DFT results

Calculations on triclinic Zn2FeV3O11 (space group P-1) with r²SCAN+U yield a volume per atom of 12.2 A^3/atom.
Calculations on Rb2NaCeBr6 (space group P21/c) with r²SCAN+U yield a volume per atom of 36.4 A^3/atom.